First-principles data

The (331) face of orthorhombic BiAlO4 [No. 65] (top layer O, then BiAlO2) was studied in r²SCAN, where its vacuum work function equals 6.33 eV. Within HSE, C substituting for P (C(P)) in monoclinic Au3SnP7 [No. 11] (site 4f at 0.17 0.08 0.83) is found to have an acceptor ionization energy (0/-) of 0.02 eV and a (0/-) acceptor level below the conduction band of 0.46 eV. F substituting for O (F(O)) in monoclinic AgZnPO4 [No. 4] (site 2a at 0.33 0.47 0.16) was studied in r2SCAN with HSE06 band edges, where its (+/-) transition level above the valence band equals 3.15 eV and its (+/-) transition level below the conduction band equals 0.74 eV. Within r2SCAN+rVV10 with HSE06 band edges, a Se-site vacancy (V(Se)) in trigonal ordered Hg0.2Cd0.8Se [No. 156] (site 1b at 1/3 2/3 0.17) (remark: further charges may be stable) is found to have a (2+/0) transition level above the valence band of 0.37 eV and a (2+/0) transition level below the conduction band of 0.57 eV. Within r2SCAN+rVV10 with HSE06 band edges, Nd on Mg's site in Mg2TeSe [I-42d] (remark: further charges may be stable) is found to have a ZPL energy for hole capture by the 0 charge state of 2.47 eV, a relaxation energy for hole capture in charge state 0 of 0.36 eV, a mean phonon energy ħω for hole capture at q = 0 of 21 meV, a classical hole capture barrier from the configuration coordinate diagram (initial charge 0) of 3.13 eV, a PL peak position for radiative hole capture by the 0 charge state of 2.12 eV and a PL band width W(300 K) for hole capture by the 0 state of 0.33 eV. Within r²SCAN, the (10-10) face of hexagonal ReB2 (top layer ReB2, then ReB2) is found to have an E_surf of 3.38 J m-2. Within HSE, the S–Ga complex (S(O)–Ga(i)) in beta-Ga2O3 (remark: S_O–Ga_i(+5) may not be converged) is found to have a complex binding energy (isolated defects minus complex) for S(O)²⁺ + Ga(i)³⁺ -> (S(O)-Ga(i))⁵⁺ of -0.93 eV. Within DD-RSH-CAM, antisite Zn on the Te sublattice (Zn(Te)) in orthorhombic ZnBeTe2 [No. 31] (site 2a at 0 0.1 0.38) is found to have a (2+/+) double donor level above the valence band of 0.71 eV, a (2+/+) double donor level below the conduction band of 2.16 eV, a (+/0) donor level above the valence band of 1.16 eV, a donor ionization energy (+/0) of 1.71 eV, an acceptor ionization energy (0/-) of 1.44 eV and a (0/-) acceptor level below the conduction band of 1.43 eV. Interstitial Er in ErPO4 [I41/amd] (in the growth that favours it most) was studied in r2SCAN with HSE06 band edges, where its E_f(q = -3, EF = E_VBM) equals 26.70 eV. Within HSE, the N self-interstitial (N(i)) in orthorhombic MgSiN2 [No. 33] is found to have a (-/3-) transition level above the valence band of 5.13 eV and a (-/3-) transition level below the conduction band of 0.40 eV. The (110) face of monoclinic Ba2MnSi2O7 [No. 15] (top layer O, then O and BaSi) was studied in r2SCAN+U, where its E − E_VBM of occupied surface states equals 0.33 eV, its E_CBM − ESS (lowest unoccupied surface state) equals 0.29 eV and its isotropic surface stress f (tensile positive) equals 0.7 N/m. Within r2SCAN+U, the (01-12) face of 9R-BaMnO3 (top layer half a layer of O, then Ba) is found to have a computed Eg,surf of 1.75 eV.